First-principles data

LaNi₂Zn (Pnma) / DFT-PBE / total magnetic moment per atom: 0.0 μB/atom
Li2NiPtO4 (P2/m) / DFT-HSE06 / total magnetic moment per atom: 0.0 μB/atom
Sr₂CoO₄ (P2₁) / r2SCAN+U / total magnetic moment per atom: 0.0 μB/atom
ThPbBi (P4/nmm) / r2SCAN+rVV10 / total magnetic moment per atom: 0.0 μB/atom
CrIBr₂ (P1̄) / r2SCAN+rVV10 / total magnetic moment per atom: 0.8 μB/atom
La₄Pt₃Si₂Te₂ (Imm2) / DFT-PBE / total magnetic moment per atom: 0.0 μB/atom
YbLuGa₄ (Pmmn) / DFT-r2SCAN / total magnetic moment per atom: 0.0 μB/atom
CsYO2 (P63/mmc) / r2SCAN+rVV10 / total magnetic moment per atom: 0.0 μB/atom
LiCr₂F₆ (C2/c) / DFT-r2SCAN / total magnetic moment per atom: 0.8 μB/atom
YSc₃Al₈ (P4̄m2) / DFT-PBE / total magnetic moment per atom: 0.0 μB/atom
Rb3NiF7 (P4/mbm) / DFT-r2SCAN / total magnetic moment per atom: 0.0 μB/atom
Mg₃Hf₂Ta₂S₈ (Cm) / DFT-PBEsol / total magnetic moment per atom: 0.0 μB/atom
CsCl₂ (I4/mmm) / r2SCAN+rVV10 / total magnetic moment per atom: 0.0 μB/atom
BaZr(BO3)2 (R-3) / DFT-r2SCAN / total magnetic moment per atom: 0.0 μB/atom
CaMg₂AsP (P3m1) / r2SCAN+rVV10 / total magnetic moment per atom: 0.0 μB/atom
ordered AuI₀.₅Br₀.₅ (Cmme) / r2SCAN+rVV10 / total magnetic moment per atom: 0.0 μB/atom
Mg₂SiS₄ (Pna2₁) / DFT-r2SCAN / total magnetic moment per atom: 0.0 μB/atom
CsThI₂Cl₃ (Imma) / DFT-r2SCAN / total magnetic moment per atom: 0.0 μB/atom
Na3Li (Cmmm) / DFT-r2SCAN / total magnetic moment per atom: 0.0 μB/atom
TlBiSe₂ (R3m) / DFT-r2SCAN / total magnetic moment per atom: 0.0 μB/atom
HfMoSi (P6̄2m) / DFT-PBE / total magnetic moment per atom: 0.0 μB/atom
RbTiCl3 (P-6m2) / DFT-PBE / total magnetic moment per atom: 0.0 μB/atom
Sr₂MgUO₆ (P2₁/c) / DFT-r2SCAN / total magnetic moment per atom: 0.0 μB/atom
Sb₆O₅Cl₈ (P1) / r2SCAN+D4 / total magnetic moment per atom: 0.0 μB/atom